CrTl2F5 (space group #63) / DFT (r2SCAN) / magnetic moment per atom 0.00 μB/atom
Co2SiGe (space group P4/mmm), +1% uniaxial strain along [110] / LDA (VWN) / magnetic moment per atom 0.24 μB/atom